Calculated properties

[diffusion Monte Carlo on cohesion (with LDA's fixed nodes, against r2SCAN)] B6As (R-3m): cohesive energy correction ΔE_coh from diffusion quantum Monte Carlo = -0.13 eV per atom
[diffusion Monte Carlo on cohesion (with LDA's fixed nodes, against r2SCAN)] Mg2 N2 Sr1 (#164): cohesive energy correction ΔE_coh from diffusion quantum Monte Carlo = -0.11 eV per atom
[diffusion Monte Carlo on cohesion (with LDA's fixed nodes, against r2SCAN+rVV10)] tellurium dioxide (#43): cohesive energy correction ΔE_coh from diffusion quantum Monte Carlo = -0.36 eV per atom
[diffusion Monte Carlo on cohesion (with LDA's fixed nodes, against r2SCAN)] Al6 O12 S1 Sr4 (#217): cohesive energy correction ΔE_coh from diffusion quantum Monte Carlo = -0.05 eV per atom
[diffusion Monte Carlo on cohesion (with LDA's fixed nodes, against r2SCAN)] YAP (yttrium orthoaluminate): cohesive energy correction ΔE_coh from diffusion quantum Monte Carlo = 0.07 eV per atom
[diffusion Monte Carlo on cohesion (with LDA's fixed nodes, against r2SCAN)] YScO3 (Pnma): cohesive energy correction ΔE_coh from diffusion quantum Monte Carlo = 0.04 eV per atom
[diffusion Monte Carlo on cohesion (with LDA's fixed nodes, against r2SCAN)] beryllium phosphide (#206): cohesive energy correction ΔE_coh from diffusion quantum Monte Carlo = -0.32 eV per atom
[diffusion Monte Carlo on cohesion (with LDA's fixed nodes, against r2SCAN)] LiZnN (F-43m): cohesive energy correction ΔE_coh from diffusion quantum Monte Carlo = 0.06 eV per atom
[diffusion Monte Carlo on cohesion (with LDA's fixed nodes, against r2SCAN+rVV10)] BrF5 (I4): cohesive energy correction ΔE_coh from diffusion quantum Monte Carlo = -0.30 eV per atom
[diffusion Monte Carlo on cohesion (with LDA's fixed nodes, against r2SCAN)] monoclinic As2Se3 (P21/c): cohesive energy correction ΔE_coh from diffusion quantum Monte Carlo = -0.01 eV per atom
[diffusion Monte Carlo on cohesion (with LDA's fixed nodes, against r2SCAN)] As1 Be6 P3 (#5): cohesive energy correction ΔE_coh from diffusion quantum Monte Carlo = -0.29 eV per atom
[diffusion Monte Carlo on cohesion (with LDA's fixed nodes, against r2SCAN)] Be3N2 (Ia-3): cohesive energy correction ΔE_coh from diffusion quantum Monte Carlo = -0.26 eV per atom
[diffusion Monte Carlo on cohesion (with LDA's fixed nodes, against r2SCAN)] B2 S1 Se1 (#160): cohesive energy correction ΔE_coh from diffusion quantum Monte Carlo = -0.07 eV per atom
[diffusion Monte Carlo on cohesion (with LDA's fixed nodes, against r2SCAN+rVV10)] SeO2 (P42/mbc): cohesive energy correction ΔE_coh from diffusion quantum Monte Carlo = -0.23 eV per atom
[diffusion Monte Carlo on cohesion (with LDA's fixed nodes, against r2SCAN)] Br6 Cs2 Li1 Sc1 (#166): cohesive energy correction ΔE_coh from diffusion quantum Monte Carlo = 0.09 eV per atom
[diffusion Monte Carlo on cohesion (with LDA's fixed nodes, against r2SCAN+rVV10)] I2 O6 Se1 (#15): cohesive energy correction ΔE_coh from diffusion quantum Monte Carlo = -0.25 eV per atom